Calculated properties

Formula	Symmetry	System	Functional	Remark	Result
ScVF₆	Fm-3m	-	r2SCAN+rVV10	doubtful: the cells may be in different spin or electronic states, so their differences needn't come from the stated change	density of states within about 0.4 eV of the Fermi energy 0.500 states/eV per atom
(001)-oriented KFeCl₄ surface	P2₁/c	4.9 Å thick film	DFT-r2SCAN	-	electron affinity 5.30 eV
ZrSnPt₂S₈	P3m1	neutral S vacancy (site 5 of 8), vs. pure elements, 36 atoms/cell	rev-vdW-DF2	-	defect formation enthalpy ΔHf 2.08 eV
BaScCuTe3	P21/m	Sb substituting for Te (next to 3 Sc), 1 in 18	DFT-HSE06	-	theoretical widest DOS gap near the Fermi level EF 0.749 eV; theoretical energy separation between the highest filled and lowest empty states 0.000 eV